DFT results

Ca4 N2 Se1 [Cmcm, #63], at p = 20 GPa | DFT-PBEsol | cell volume per atom 15.8 Å³/atom
Cu3 In2 Sn1 [Amm2, #38] | SevenNet-0 (machine-learned potential) | cell volume per atom 18.6 Å³/atom
Ag3PTe4 [P-43m] | hybrid DFT (HSE06) | calculated bandgap 0.00 eV
TiSnS2Se2 [P-3m1] | r2SCAN+D3(BJ) | volumetric mass density 4.753 g/cc | average nearest-neighbour interatomic distance 2.543 angstrom | lattice constant a 3.622 angstrom | lattice constant c 23.91 angstrom | avg. NN distance at the Sn site (6 neighbors) 2.608 angstrom
Pt2Ag [I4/mmm] | DFT (LDA) | density of states within about 0.4 eV of the Fermi energy 1.072 states/eV per atom
β-NaFeO2-type magnesium silicon nitride, +0.8% axial strain in the [001] direction | HSE06+BSE | 589 nm refractive index with excitonic contributions included 2.154
Sr2AuHg3 [Imm2], on the lattice of Sr2AuZn3 | MS-PBEl | density of states within about 0.2 eV of the Fermi energy 0.546 states/eV per atom
ilmenite-type MgSnO3 [R-3] | PET-MAD-S 1.6 (machine-learned potential) | elastic constant C44 79.43 GPa | Poisson's ratio (Voigt–Reuss–Hill average) 0.269 | polycrystalline longitudinal sound velocity 6.992 km s⁻¹ | transverse sound velocity v_t of the polycrystalline aggregate 3.931 km s⁻¹ | elastic-constant Debye temperature T_D 580.4 K